Calculations on an O atom (bonded to 4 In at 2.16 to 2.29 Å) in amorphous In-Zn mixed oxide with a molar In-to-Zn ratio of 5:1 (quenched, defect-free, sample ID 4) with LAK on r2SCAN geometries (remark: such values missed their lab check; a learned potential made the glass) yield a quadrupole coupling C_Q of ¹⁷O of 2.23 MHz.
With LAK on r2SCAN geometries, we obtain for an O atom (bonded to 3 Ga at 1.85 to 1.92 Å) in amorphous In-Ga oxide (In:Ga = 1:2) (defect-free, quenched sample 4) (remark: such values missed their lab check; a learned potential made the glass) a quadrupole coupling C_Q of ¹⁷O of 6.27 MHz.
Calculations on an O atom (bonded to 3 Ga and 1 Zn at 1.87 to 2.28 Å) in amorphous In-Ga-Zn oxide (In:Ga:Zn = 1:2:1) (defect-free, quenched sample 7) with r2SCAN with semicore states (remark: such values missed their lab check; a learned potential made the glass) yield a quadrupole coupling C_Q of ¹⁷O of 3.18 MHz.
With LAK on r2SCAN geometries, we obtain for an O atom (bonded to 2 Ga and 1 Zn; 3.84 Å from the defect) at an O vacancy holding one H (charge -1; as H on metal; the missing O was bonded to 3 Ga; nearest metals Ga at 1.5 Å, Ga at 1.7 Å, Ga at 2.1 Å, Zn at 3.6 Å and Ga at 3.6 Å) in amorphous Ga-Zn mixed oxide with a molar Ga-to-Zn ratio of 2:1 (remark: such values missed their lab check; a learned potential made the glass; metals trap two of the electrons) a quadrupole coupling C_Q of ¹⁷O of 4.69 MHz.
With DFT (r2SCAN), we obtain for an O atom (bonded to 2 In and 2 Ga; 3.39 Å from the defect) at an O vacancy with one H 3.3 Å away (charge -1; as H on metal; the missing O was bonded to 1 In and 2 Ga; the metals nearest to the vacant site are In at 1.5 Å, Ga at 1.7 Å, Ga at 2.7 Å, Ga at 3.5 Å and In at 3.7 Å) in amorphous In-Ga mixed oxide with a molar In-to-Ga ratio of 1:1 (remark: such values missed their lab check; a learned potential made the glass; metals trap two of the electrons, and in HSE06 such forms are almost never as stable as charge +1) a quadrupole coupling C_Q of ¹⁷O of 3.42 MHz and a field-gradient asymmetry η of 0.64.
Calculations on an O atom (bonded to 2 Ga and 1 Zn; 2.99 Å from the defect) at an O vacancy holding one H (charge -1; as H on metal; the missing O was bonded to 3 Ga; nearest metals Ga at 1.9 Å, Ga at 2.0 Å, Ga at 2.5 Å, Ga at 2.9 Å and Zn at 3.0 Å) in amorphous Ga-Zn mixed oxide with a molar Ga-to-Zn ratio of 5:1 with HSE06 on r2SCAN geometries (remark: such values missed their lab check; a learned potential made the glass; metals trap two of the electrons; includes a lasting rearrangement of the glass; the sign means little, as η is near 1) yield a quadrupole coupling C_Q of ¹⁷O of 4.77 MHz.
With HSE06 on r2SCAN geometries, we obtain for an O atom (bonded to 1 Ga and 3 Zn; 2.82 Å from the defect) at an O vacancy (charge 0; the missing O was bonded to 2 Ga and 1 Zn; nearest metals Ga at 1.5 Å, Ga at 1.5 Å, Zn at 2.1 Å, Zn at 3.0 Å and Zn at 3.4 Å) in amorphous Ga-Zn mixed oxide with a molar Ga-to-Zn ratio of 1:5 (remark: such values missed their lab check; a learned potential made the glass) a quadrupole coupling C_Q of ¹⁷O of -3.30 MHz.
Calculations on an O atom (bonded to 3 In and 1 Zn; 2.90 Å from the defect) at an O vacancy holding one H (charge -1; as H on metal; the missing O was bonded to 2 In and 1 Ga; nearest metals Ga at 1.9 Å, In at 2.3 Å, In at 2.3 Å, In at 3.3 Å and In at 3.5 Å) in amorphous indium gallium zinc oxide with an atomic ratio of In:Ga:Zn = 3:2:1 with DFT (r2SCAN) (remark: such values missed their lab check; a learned potential made the glass; it may ionize in a larger cell; metals trap two of the electrons, and in HSE06 such forms are almost never as stable as charge +1) yield a quadrupole coupling C_Q of ¹⁷O of -3.42 MHz and a field-gradient asymmetry η of 0.85.
Calculations on an O atom (bonded to 2 Ga and 1 Zn; 3.58 Å from the defect) at an O vacancy (charge +2; the missing O was bonded to 2 Ga and 1 Zn; nearest metals Ga at 1.6 Å, Ga at 2.0 Å, Zn at 2.0 Å, Zn at 3.0 Å and Zn at 3.4 Å) in amorphous Ga-Zn mixed oxide with a molar Ga-to-Zn ratio of 1:1 with HSE06 on r2SCAN geometries (remark: such values missed their lab check; a learned potential made the glass; includes a lasting rearrangement of the glass) yield a quadrupole coupling C_Q of ¹⁷O of 5.73 MHz.
With DFT (r2SCAN), we obtain for an O atom (bonded to 3 Ga; 2.76 Å from the defect) at interstitial H (charge +1; as a hydroxyl; nearest metals Ga at 2.4 Å, Ga at 2.6 Å, In at 2.7 Å, Ga at 2.8 Å and Ga at 3.0 Å) in amorphous indium gallium zinc oxide with an atomic ratio of In:Ga:Zn = 2:3:1 (remark: such values missed their lab check; a learned potential made the glass) a quadrupole coupling C_Q of ¹⁷O of 4.82 MHz and a field-gradient asymmetry η of 0.56.
Calculations on an O atom (of a hydroxyl; neighbours Ga at 1.90 Å (which has 5 O), In at 2.08 Å (5 O); H at 0.987 Å; 0.99 Å from the defect) at interstitial H (charge +1; as a hydroxyl; nearest metals Ga at 2.5 Å, In at 2.7 Å, In at 2.8 Å, Ga at 3.1 Å and In at 3.1 Å) in amorphous In-Ga mixed oxide with a molar In-to-Ga ratio of 2:1 with HSE06 on r2SCAN geometries (remark: such values missed their lab check; a learned potential made the glass; includes a lasting rearrangement of the glass) yield a quadrupole coupling C_Q of ¹⁷O of 7.38 MHz and a field-gradient asymmetry η of 0.63.
With LAK on r2SCAN geometries, we obtain for an O atom (bonded to 4 In; 3.90 Å from the defect) at interstitial H (charge -1; as H on metal; nearest metals In at 1.8 Å, Zn at 2.2 Å, Zn at 2.5 Å, In at 2.7 Å and In at 3.0 Å) in amorphous In-Zn mixed oxide with a molar In-to-Zn ratio of 2:1 (remark: such values missed their lab check; a learned potential made the glass; usually not the lowest form at this charge; includes a lasting rearrangement of the glass) a quadrupole coupling C_Q of ¹⁷O of 1.77 MHz.
Calculations on an O atom (bonded to 3 In and 1 Zn; 3.29 Å from the defect) at an O vacancy with one H 2.8 Å away (charge -1; as H on metal; the missing O was bonded to 2 In, 1 Ga and 1 Zn; the metals nearest to the vacant site are In at 1.5 Å, In at 2.1 Å, Zn at 2.2 Å, Ga at 2.2 Å and Ga at 3.4 Å) in amorphous indium gallium zinc oxide with an atomic ratio of In:Ga:Zn = 3:1:2 with DFT (r2SCAN) (remark: such values missed their lab check; a learned potential made the glass; metals trap two of the electrons, and in HSE06 such forms are almost never as stable as charge +1) yield a quadrupole coupling C_Q of ¹⁷O of 2.82 MHz and a field-gradient asymmetry η of 0.42.
Calculations on an O atom (bonded to 4 In; 2.92 Å from the defect) at an O vacancy (charge +2; the missing O was bonded to 4 In; nearest metals In at 2.5 Å, In at 2.5 Å, In at 2.5 Å, In at 2.7 Å and In at 3.5 Å) in non-crystalline In₂O₃ with DFT (r2SCAN) (remark: such values missed their lab check; a learned potential made the glass) yield a quadrupole coupling C_Q of ¹⁷O of 2.38 MHz and a field-gradient asymmetry η of 0.25.
Calculations on an O atom (bonded to 2 In and 1 Ga; 3.41 Å from the defect) at an O vacancy with one H 4.0 Å away (charge -1; as H on metal; the missing O was bonded to 1 In, 1 Ga and 1 Zn; the metals nearest to the vacant site are Ga at 1.4 Å, In at 1.7 Å, Zn at 2.2 Å, Zn at 3.3 Å and In at 3.5 Å) in amorphous InGaZnO4 with HSE06 on r2SCAN geometries (remark: such values missed their lab check; a learned potential made the glass; metals trap two of the electrons, and in HSE06 such forms are almost never as stable as charge +1) yield a quadrupole coupling C_Q of ¹⁷O of 4.06 MHz.
With r2SCAN with semicore states, we obtain for an O atom (bonded to 4 In at 2.12 to 2.22 Å) in amorphous In-Zn mixed oxide with a molar In-to-Zn ratio of 1:1 (quenched, defect-free, sample ID 6) (remark: such values missed their lab check; a learned potential made the glass) a quadrupole coupling C_Q of ¹⁷O of -1.87 MHz.
With HSE06 on r2SCAN geometries, we obtain for an O atom (bonded to 1 In and 3 Zn; 3.58 Å from the defect) at an O vacancy holding one H (charge +1; as H on metal; the missing O was bonded to 1 In and 3 Zn; nearest metals Zn at 1.9 Å, Zn at 2.0 Å, In at 2.3 Å, Zn at 2.6 Å and Zn at 3.4 Å) in amorphous In-Zn oxide (In:Zn = 1:2) (remark: such values missed their lab check; a learned potential made the glass) a quadrupole coupling C_Q of ¹⁷O of -2.80 MHz.
Calculations on an O atom (bonded to 3 Ga at 1.87 to 1.95 Å) in non-crystalline Ga₂O₃ (quenched, defect-free, sample ID 7) with r2SCAN with semicore states (remark: such values missed their lab check; a learned potential made the glass) yield a quadrupole coupling C_Q of ¹⁷O of 5.45 MHz.
With HSE06 on r2SCAN geometries, we obtain for an O atom (bonded to 2 In, 1 Ga and 1 Zn; 3.03 Å from the defect) at interstitial H (charge +1; as a hydroxyl; nearest metals Zn at 2.4 Å, Zn at 2.5 Å, In at 2.6 Å, Ga at 2.6 Å and Ga at 2.8 Å) in amorphous indium gallium zinc oxide with an atomic ratio of In:Ga:Zn = 4:1:1 (remark: such values missed their lab check; a learned potential made the glass) a quadrupole coupling C_Q of ¹⁷O of 1.95 MHz.
Calculations on an O atom (bonded to 2 In and 1 Ga; 3.46 Å from the defect) at interstitial H (charge -1; as a hydroxyl; nearest metals Ga at 2.4 Å, Ga at 2.4 Å, In at 3.0 Å, In at 3.0 Å and Zn at 3.3 Å) in amorphous In-Ga-Zn oxide (In:Ga:Zn = 3:1:1) with LAK on r2SCAN geometries (remark: such values missed their lab check; a learned potential made the glass; metals trap two of the electrons, and in HSE06 such forms are almost never as stable as charge +1; includes a lasting rearrangement of the glass) yield a quadrupole coupling C_Q of ¹⁷O of 2.48 MHz.
Calculations on an O atom (bonded to 4 In; 3.39 Å from the defect) at interstitial H (charge +1; as a hydroxyl; nearest metals In at 2.5 Å, In at 2.6 Å, In at 2.6 Å, In at 2.7 Å and In at 3.2 Å) in amorphous indium gallium zinc oxide with an atomic ratio of In:Ga:Zn = 10:1:1 with LAK on r2SCAN geometries (remark: such values missed their lab check; a learned potential made the glass) yield a quadrupole coupling C_Q of ¹⁷O of -2.16 MHz.
With DFT (r2SCAN), we obtain for an O atom (bonded to 2 Ga and 1 Zn; 3.21 Å from the defect) at interstitial H (charge -1; as H on metal; nearest metals Ga at 1.8 Å, Zn at 1.8 Å, Zn at 2.8 Å, In at 2.9 Å and Ga at 3.1 Å) in amorphous indium gallium zinc oxide with an atomic ratio of In:Ga:Zn = 1:3:2 (remark: such values missed their lab check; a learned potential made the glass; usually not the lowest form at this charge; the sign means little, as η is near 1) a quadrupole coupling C_Q of ¹⁷O of 4.91 MHz and a field-gradient asymmetry η of 1.
Calculations on an O atom (bonded to 2 In and 2 Zn; 3.92 Å from the defect) at an O vacancy with one H 3.8 Å away (charge -1; as H on metal; the missing O was bonded to 1 In, 1 Ga and 2 Zn; the metals nearest to the vacant site are Zn at 1.6 Å, In at 1.6 Å, Zn at 2.1 Å, Zn at 2.4 Å and Ga at 2.9 Å) in amorphous indium gallium zinc oxide with an atomic ratio of In:Ga:Zn = 1:1:4 with HSE06 on r2SCAN geometries (remark: such values missed their lab check; a learned potential made the glass; it may ionize in a larger cell; metals trap two of the electrons, and in HSE06 such forms are almost never as stable as charge +1) yield a quadrupole coupling C_Q of ¹⁷O of -4.29 MHz.
Calculations on an O atom (neighbours Ga at 1.82 Å (which has 4 O), Zn at 1.99 Å (4 O), In at 2.10 Å (5 O); 2.57 Å from the defect) at an O vacancy (charge +2; the missing O was bonded to 2 In and 1 Ga; nearest metals In at 1.4 Å, In at 2.5 Å, Zn at 2.9 Å, Ga at 3.0 Å and Zn at 3.3 Å) in amorphous indium gallium zinc oxide with an atomic ratio of In:Ga:Zn = 5:1:3 with LAK on r2SCAN geometries (remark: such values missed their lab check; a learned potential made the glass; includes a lasting rearrangement of the glass) yield a quadrupole coupling C_Q of ¹⁷O of 5.64 MHz and a field-gradient asymmetry η of 0.23.
Calculations on an O atom (bonded to 1 In and 3 Zn at 1.84 to 2.16 Å) in amorphous In-Zn mixed oxide with a molar In-to-Zn ratio of 1:5 (quenched, defect-free, sample ID 3) with LAK on r2SCAN geometries (remark: such values missed their lab check; a learned potential made the glass) yield a quadrupole coupling C_Q of ¹⁷O of 1.21 MHz.
With DFT (r2SCAN), we obtain for an O atom (bonded to 3 In; 3.68 Å from the defect) at interstitial H (charge +1; as a hydroxyl; nearest metals Ga at 2.4 Å, In at 2.6 Å, In at 2.7 Å, In at 2.9 Å and In at 3.1 Å) in amorphous In-Ga oxide (In:Ga = 3:1) (remark: such values missed their lab check; a learned potential made the glass; the sign means little, as η is near 1) a quadrupole coupling C_Q of ¹⁷O of 1.78 MHz and a field-gradient asymmetry η of 0.98.
With DFT (r2SCAN), we obtain for an O atom (bonded to 2 In and 2 Zn; 3.37 Å from the defect) at an O vacancy holding one H (charge +1; as H on metal; the missing O was bonded to 1 Ga and 3 Zn; nearest metals Zn at 2.0 Å, Zn at 2.2 Å, Ga at 2.3 Å, Zn at 2.7 Å and Zn at 3.3 Å) in amorphous indium gallium zinc oxide with an atomic ratio of In:Ga:Zn = 2:1:2 (remark: such values missed their lab check; a learned potential made the glass) a quadrupole coupling C_Q of ¹⁷O of -1.19 MHz and a field-gradient asymmetry η of 0.84.
With LAK on r2SCAN geometries, we obtain for an O atom (bonded to 2 In and 1 Zn; to 2 In and 2 Zn without the defect; 2.85 Å from the defect) at interstitial H (charge -1; as H on metal; nearest metals Zn at 1.6 Å, In at 1.9 Å, Zn at 2.4 Å, Zn at 3.1 Å and Zn at 3.4 Å) in amorphous In-Zn mixed oxide with a molar In-to-Zn ratio of 1:3 (remark: such values missed their lab check; a learned potential made the glass; usually not the lowest form at this charge) a quadrupole coupling C_Q of ¹⁷O of 2.93 MHz.
Calculations on an O atom (bonded to 1 In and 2 Ga; 2.97 Å from the defect) at an O vacancy holding one H (charge -1; as H on metal; the missing O was bonded to 3 Ga; nearest metals Ga at 1.4 Å, Ga at 1.9 Å, Ga at 2.0 Å, Ga at 3.2 Å and Ga at 3.5 Å) in amorphous In-Ga mixed oxide with a molar In-to-Ga ratio of 1:5 with HSE06 on r2SCAN geometries (remark: such values missed their lab check; a learned potential made the glass; metals trap two of the electrons, and in HSE06 such forms are almost never as stable as charge +1) yield a quadrupole coupling C_Q of ¹⁷O of 5.37 MHz.
Calculations on an O atom (bonded to 2 Ga and 1 Zn at 1.85 to 1.96 Å) in amorphous Ga-Zn mixed oxide with a molar Ga-to-Zn ratio of 1:2 (quenched, defect-free, sample ID 4) with r2SCAN with semicore states (remark: such values missed their lab check; a learned potential made the glass) yield a quadrupole coupling C_Q of ¹⁷O of 4.12 MHz.
Calculations on an O atom (bonded to 1 In and 3 Zn; 3.12 Å from the defect) at an O vacancy (charge +2; the missing O was bonded to 3 In and 1 Zn; nearest metals In at 2.3 Å, In at 2.3 Å, In at 2.4 Å, Zn at 2.8 Å and Zn at 3.3 Å) in amorphous indium gallium zinc oxide with an atomic ratio of In:Ga:Zn = 2:1:3 with HSE06 on r2SCAN geometries (remark: such values missed their lab check; a learned potential made the glass) yield a quadrupole coupling C_Q of ¹⁷O of -1.93 MHz.
Calculations on an O atom (bonded to 1 In and 2 Ga; 2.98 Å from the defect) at an O vacancy holding one H (charge +1; as H on metal; the missing O was bonded to 1 In and 2 Ga; nearest metals Ga at 1.7 Å, Ga at 2.2 Å, In at 2.3 Å, In at 3.0 Å and Zn at 3.4 Å) in amorphous indium gallium zinc oxide with an atomic ratio of In:Ga:Zn = 2:1:1 with LAK on r2SCAN geometries (remark: such values missed their lab check; a learned potential made the glass) yield a quadrupole coupling C_Q of ¹⁷O of -4.39 MHz.